## FeMgSi2O6 in C2/c, (1 1 0) surface plane, outermost layer O, subsurface Fe
r2SCAN+U results
specific surface energy: 0.89 J m⁻²

## Ti6In2N in P-3m1, (10-10) surface, ending in TiIn over 2 Ti
r²SCAN results
specific surface energy: 1.62 J m⁻²

## orthorhombic Ru2Ge3, (0 1 0) surface plane, outermost layer 2 Ge, subsurface 2 Ru
r²SCAN results
specific surface energy: 2.19 J m⁻²

## PdBa in Cmcm, (1 1 0) surface plane, outermost layer Ba, subsurface Pd
r²SCAN results
specific surface energy: 0.70 J m⁻²

## Sn3TiO8 in Immm, (0 0 1) surface plane, outermost layer 2 O, subsurface TiSn3O4
r²SCAN results
specific surface energy: 1.07 J m⁻²

## Co4Ir5 in Immm, (011) surface, ending in CoIr2 over Co2Ir
r²SCAN results
specific surface energy: 2.07 J m⁻²

## γ′-PdFe3N, (1 1 1) surface plane, outermost layer half a layer of N, subsurface Fe3Pd
r²SCAN results
specific surface energy: 1.97 J m⁻²

## Nb7P4 in C2/m, (0 1 0) surface plane, outermost layer Nb7P4, subsurface Nb7P4
r²SCAN results
specific surface energy: 2.37 J m⁻²

## ZrPN3 in C2/c, (2 2 -1) surface plane, outermost layer 2 N, subsurface N
r²SCAN results
specific surface energy: 1.29 J m⁻²

## PdZrSb in Pnma, (1 0 0) surface plane, outermost layer Zr, subsurface Pd
r²SCAN results
specific surface energy: 1.40 J m⁻²

## InAu3 in Pmmn, (1 0 0) surface plane, outermost layer InAu3, subsurface InAu3
r²SCAN results
specific surface energy: 0.80 J m⁻²

## rhodium monoboride in P63/mmc, (0001) surface plane, outermost layer half a layer of Rh, subsurface B
r²SCAN results
specific surface energy: 2.56 J m⁻²